First-principles data

[RPBE on r2SCAN geometries] W2C [P-31m], dissolved Ni, rich limits set by the pure elements or spontaneous vacancies, ignoring other compounds (remark: the same calculation in r2SCAN missed its lab check): Q (V_W mechanism, equilibrium, W-rich, from the most stable site) = 3.89 eV, equilibrium E_a for W-vacancy-assisted diffusion from the ground-state site, C-rich = 3.84 eV